formula	space group	case	method	result
Na2SnTeO6	R3	-2% uniaxial strain along [0001]	DFT-PBEsol	elastic strain energy 1.341 meV per atom; stress along the uniaxial loading direction (positive for tension) -1.644 GPa
rhombohedral Ca₄Se₃Te	R3̄m	-	optB88-vdW	enthalpy of formation -2.08 eV atom⁻¹
Zr2AlC	P63/mmc	on the lattice of Ta2AlC	DFT-HSE06	theoretical bandgap energy 0.00 eV
tetragonal AgAuInNi	I4̄m2	-	MACE-MPA-0 (machine-learned potential)	single-crystal elastic constant C44 40.45 GPa; Poisson's ratio (Voigt–Reuss–Hill average) 0.391; longitudinal sound velocity vl (polycrystalline) 3.438 km/s; polycrystalline transverse sound velocity 1.455 km/s; elastic Debye temperature θD 191.1 K